{"formula": "a-In–Ga–Zn–O with cation ratio In:Ga:Zn = 3:1:1", "case": "In atom (bonded to 5 O; 2.57 Å from the defect) at interstitial H (charge -1; as a hydroxyl; nearest metals Ga at 2.5 Å, In at 2.6 Å, In at 2.7 Å, Zn at 2.8 Å and In at 2.8 Å)", "xc": "LAK on r2SCAN geometries", "remark": "such values missed their lab check, which had only other elements; a learned potential made the glass; it may ionize in a larger cell; metals trap two of the electrons, and in HSE06 such forms are almost never as stable as charge +1", "quadrupole coupling constant C_Q of ¹¹⁵In [MHz]": 265}